Simulation summary

Within DFT (PBE), Mn2MgF6 in P-3m1 (remark: not the ground state) is found to have a mean electron mass of 0.48 electron masses.
LuCoGe2O7 in Cmme was studied in r2SCAN meta-GGA, where its largest spin moment on one atom equals 1.880 μB.
In6AlAs7 in Cm (-0.8% [100] uniaxial strain) was studied in r2SCAN+D3(BJ), where its calculated smallest direct gap equals 0.406 eV.
PtNi3GeSi3 in Pm (+1% [100] uniaxial strain) was studied in MACE-MPA-0 (machine-learned potential), where its volume equals 13.3 Å³ per atom.
Sn4S5Se3 in P3m1 was studied in PBE+D3(BJ), where its density equals 5.325 g/cm³, its mean distance to the nearest neighbour equals 2.687 Å, its lattice constant a equals 3.690 Å, its lattice constant c equals 23.06 Å and its mean distance from the Sn site to its 6 nearest neighbours equals 2.708 Å.
Within DFT (PBEsol), a two-dimensional (2D) nanosheet of CeLaTe6 (isotropic in-plane strain of +1%) is found to have a work function of 4.82 eV.
MgCd4Se5 in I-4m2 (+2% uniaxial strain along [110]) was studied in DFT (PBEsol), where its volume equals 27.9 Å³ per atom.
Within r2SCAN meta-GGA, a two-dimensional (2D) nanosheet of AlIn4GaTe3Se3 (isotropic in-plane strain of -1.5%) (remark: doubtful) is found to have an ionization potential of 5.78 eV.
Cu2PtNiAl4 in P4/mmm was studied in MACE-MPA-0 (machine-learned potential), where its elastic constant C44 equals 80.17 GPa.
Within DFT (PBEsol), pyrochlore cadmium pyroantimonate is found to have a volume of 12.5 Å³ per atom.
InGa3Te4 in P3m1 was studied in PBE+D3(BJ), where its volume equals 31.1 Å³ per atom.
Within PET-MAD-S 1.6 (machine-learned potential), TaNbC2 in P-6 (+2.4% biaxial strain in the (0001) plane) is found to have an energy relative to the unstrained cell of 23.62 meV/atom and a mean in-plane stress, positive in tension of 12.61 GPa.